{"compound": "O1 Zn1", "system": "Ag-S pair (Ag_Zn–S_O), charge 0, nearly C3v symmetry, local vibrational mode: the 2nd highest of 3, in a phonon gap", "method": "RPBE at r2SCAN's lattice", "remark": "its lab check passed, but had no case like this", "vibrational frequency in the harmonic approximation [cm⁻¹]": 356}
{"compound": "gallium zinc oxide (amorphous, 1 Ga per 2 Zn)", "system": "Zn atom (bonded to 4 O; 2.52 Å from the defect) at interstitial H (charge +1; as a hydroxyl; nearest metals Zn at 2.3 Å, Zn at 2.5 Å, Ga at 2.6 Å, Zn at 2.8 Å and Ga at 2.9 Å)", "method": "LAK on r2SCAN geometries", "remark": "such values missed their lab check; a learned potential made the glass; includes a lasting rearrangement of the glass", "⁶⁷Zn NMR quadrupolar coupling parameter C_Q [MHz]": -12.2}
{"compound": "hydroxylated α-Al2O3(0001) (15.3 bridging OH/nm²)", "system": "ordered monolayer of the aminosilane C15H35NOSi (O-H* + R-SiMe2(NMe2) → O-SiMe2R* + HNMe2, R = 11-hydroxyundecyl)", "method": "rev-vdW-DF2", "remark": "this kind of calculation missed its lab check", "grafting density giving the lowest per-molecule energy (of 2.04, 2.56 and 3.41) [molecules/nm²]": 2.04}
{"compound": "N1 Nb1", "space_group": "No. 187", "system": "vacancy-mediated Ga diffusion, on N's site, paired with a vacancy of N", "method": "r2SCAN", "remark": "not checked against measurements", "Eb(solute–vacancy), with Eb > 0 for attraction [eV]": 0.54}
{"compound": "shorted metal-ferroelectric-metal structure of Pca2_1 HfO2(001) with Ru(0001) as top and bottom electrodes", "system": "8 cation planes thick, hcp Ru strained to fit the film, abrupt single-domain model, polarization counted from cubic fluorite, polarized from bottom to top, with one O moved from the film's outermost layer into the electrode at the top interface, one per 79 Å², neutral cell, planes counted from the interface that the polarization points away from", "method": "r2SCAN+rVV10", "remark": "not checked against measurements; the electrode is strained by up to 6.4%", "shift of the local bands in cation layer 1 caused by the defect, measured from the Fermi energy [eV]": -0.06, "shift of the local bands in cation layer 2 caused by the defect, measured from the Fermi energy [eV]": -0.10, "shift of the local bands in cation layer 3 caused by the defect, measured from the Fermi energy [eV]": -0.15, "shift of the local bands in cation layer 4 caused by the defect, measured from the Fermi energy [eV]": -0.20, "shift of the local bands in cation layer 5 caused by the defect, measured from the Fermi energy [eV]": -0.25, "shift of the local bands in cation layer 6 caused by the defect, measured from the Fermi energy [eV]": -0.30}
{"compound": "beta-Ga2O3", "space_group": "C2/m", "system": "Al on Ga's site next to Zn on Ga's site, charge +1, spin 1, on the Ga site with 4 O at a mean 1.84 Å and the Ga site with 6 O at a mean 2.00 Å, about C1 symmetry, nucleus: Zn with 4 O at 1.85 to 2.02 Å, part of the defect, 2.02 Å from the atom with the most spin", "method": "PBEsol on HSE06 geometries", "quadrupole coupling constant of ⁶⁷Zn [MHz]": -25.0, "atomic spin population (Voronoi partitioning) [electrons]": 0.026}
{"compound": "ordered Hf0.5Zr0.5O2", "space_group": "No. 7", "system": "C-Si pair (C_O–Si_Hf), polar orthorhombic phase, Hf and Zr in alternate (001) planes, charge +1, spin 1/2, on the O site with 2 Hf and 1 Zr at a mean 2.11 Å, about C1 symmetry, nucleus: Zr with 7 O at 2.09 to 2.26 Å, 3.12 Å from the atom with the most spin", "method": "PBEsol on HSE06 geometries", "remark": "the isotropic part is numerically unsure by about 3 MHz; the isotropic part lacks core polarization", "⁹¹Zr isotropic hyperfine coupling constant [MHz]": -16.4}
{"compound": "Al3 Ti1", "space_group": "No. 139", "system": "free-standing 0.75 nm diameter [001] nanowire, D022 structure, 24 atoms per repeat, as Al18Ti6, 300 K, current along the wire", "method": "r2SCAN", "remark": "not checked against measurements; partly reconstructed from the ideal cut; magnetic here, unlike the bulk, perhaps spuriously", "G_ball (ΔEF = -0.2 eV) [G₀]": 0.928, "G_ball (ΔEF = -0.1 eV) [G₀]": 0.711, "G_ball (ΔEF = +0.1 eV) [G₀]": 0.730, "G_ball (ΔEF = +0.2 eV) [G₀]": 1.08}